- amorphous indium-zinc oxide (2:1 In:Zn), O atom (bonded to 3 In and 1 Zn; 3.28 Å from the defect) at interstitial H (charge +1; as a hydroxyl; nearest metals In at 2.6 Å, Zn at 2.6 Å, In at 2.7 Å, In at 3.1 Å and In at 3.2 Å): r2SCAN (remark: such values missed their lab check; a learned potential made the glass; includes a lasting rearrangement of the glass) quadrupole coupling C_Q of ¹⁷O 3.32 MHz, field-gradient asymmetry η 0.15
- InGaZnO4 in the amorphous state, O atom (bonded to 1 In, 1 Ga and 2 Zn at 1.82 to 2.43 Å), sample 3, generated by quenching, no defect introduced: HSE06 on r2SCAN geometries (remark: such values missed their lab check; a learned potential made the glass) quadrupole coupling C_Q of ¹⁷O 4.17 MHz
- amorphous indium-zinc oxide (1:3 In:Zn), O atom (bonded to 1 In and 3 Zn at 2.01 to 2.16 Å), sample 1, generated by quenching, no defect introduced: LAK on r2SCAN geometries (remark: such values missed their lab check; a learned potential made the glass) quadrupole coupling C_Q of ¹⁷O 1.95 MHz
- amorphous In-Ga-Zn oxide (In:Ga:Zn = 4:2:3), O atom (bonded to 2 In, 1 Ga and 1 Zn at 1.90 to 2.53 Å), defect-free, quenched sample 3: r2SCAN (remark: such values missed their lab check; a learned potential made the glass) quadrupole coupling C_Q of ¹⁷O 3.21 MHz, field-gradient asymmetry η 0.75
- amorphous In-Ga-Zn oxide (In:Ga:Zn = 3:1:2), O atom (bonded to 2 In, 1 Ga and 1 Zn; 3.11 Å from the defect) at interstitial H (charge +1; as a hydroxyl; nearest metals Zn at 2.3 Å, Zn at 2.4 Å, In at 2.6 Å, In at 2.6 Å and In at 2.8 Å): LAK on r2SCAN geometries (remark: such values missed their lab check; a learned potential made the glass) quadrupole coupling C_Q of ¹⁷O 3.10 MHz
- amorphous indium-gallium oxide (1:5 In:Ga), O atom (bonded to 3 Ga; 3.87 Å from the defect) at an O vacancy (charge +2; the missing O was bonded to 3 Ga; nearest metals Ga at 2.0 Å, Ga at 2.1 Å, Ga at 2.5 Å, In at 3.0 Å and Ga at 3.3 Å): r2SCAN (remark: such values missed their lab check; a learned potential made the glass) quadrupole coupling C_Q of ¹⁷O 6.59 MHz, field-gradient asymmetry η 0.24
- amorphous indium-zinc oxide (5:1 In:Zn), O atom (bonded to 4 In; to 3 In without the defect; 2.65 Å from the defect) at interstitial H (charge -1; as H on metal; nearest metals In at 1.8 Å, In at 2.6 Å, In at 2.7 Å, In at 3.0 Å and In at 3.1 Å): HSE06 on r2SCAN geometries (remark: such values missed their lab check; a learned potential made the glass; usually not the lowest form at this charge) quadrupole coupling C_Q of ¹⁷O -2.98 MHz
- amorphous indium-zinc oxide (1:1 In:Zn), O atom (bonded to 2 In and 2 Zn; 2.84 Å from the defect) at interstitial H (charge -1; as H on metal; nearest metals Zn at 1.7 Å, In at 1.9 Å, Zn at 2.5 Å, Zn at 3.2 Å and In at 3.3 Å): LAK on r2SCAN geometries (remark: such values missed their lab check; a learned potential made the glass; usually not the lowest form at this charge) quadrupole coupling C_Q of ¹⁷O -1.01 MHz
- amorphous In-Ga-Zn oxide (In:Ga:Zn = 5:1:3), O atom (bonded to 4 In at 2.10 to 2.23 Å), defect-free, quenched sample 1: r2SCAN with semicore states (remark: such values missed their lab check; a learned potential made the glass) quadrupole coupling C_Q of ¹⁷O 2.46 MHz
- amorphous InGaZnO_x (In/Ga/Zn molar ratio 2/1/1), O atom (bonded to 1 In and 2 Ga; 2.59 Å from the defect) at interstitial H (charge +1; as a hydroxyl; nearest metals In at 2.7 Å, In at 2.7 Å, In at 2.8 Å, In at 3.2 Å and Ga at 3.4 Å): HSE06 on r2SCAN geometries (remark: such values missed their lab check; a learned potential made the glass) quadrupole coupling C_Q of ¹⁷O 5.41 MHz
- amorphous InGaZnO_x (In/Ga/Zn molar ratio 1/2/1), O atom (bonded to 2 In and 1 Ga; 2.40 Å from the defect) at an O vacancy (charge 0; the missing O was bonded to 3 Ga; nearest metals Ga at 1.6 Å, Ga at 1.8 Å, Ga at 2.4 Å, Zn at 2.7 Å and Ga at 3.5 Å): r2SCAN (remark: such values missed their lab check; a learned potential made the glass) quadrupole coupling C_Q of ¹⁷O 4.89 MHz, field-gradient asymmetry η 0.77
- amorphous InGaZnO_x (In/Ga/Zn molar ratio 1/3/6), O atom (bonded to 2 Ga and 2 Zn at 1.89 to 2.24 Å), sample 1, generated by quenching, no defect introduced: LAK on r2SCAN geometries (remark: such values missed their lab check; a learned potential made the glass) quadrupole coupling C_Q of ¹⁷O -1.85 MHz
- amorphous gallium-zinc oxide (1:5 Ga:Zn), O atom (bonded to 3 Zn; 3.86 Å from the defect) at interstitial H (charge +1; as a hydroxyl; nearest metals Zn at 2.6 Å, Zn at 2.7 Å, Zn at 2.8 Å, Zn at 3.0 Å and Zn at 3.0 Å): r2SCAN (remark: such values missed their lab check; a learned potential made the glass; includes a lasting rearrangement of the glass) quadrupole coupling C_Q of ¹⁷O 4.74 MHz, field-gradient asymmetry η 0.61
- amorphous In-Ga-Zn oxide (In:Ga:Zn = 2:1:2), O atom (bonded to 1 In and 2 Ga at 1.78 to 2.15 Å), defect-free, quenched sample 4: LAK on r2SCAN geometries (remark: such values missed their lab check; a learned potential made the glass) quadrupole coupling C_Q of ¹⁷O 4.05 MHz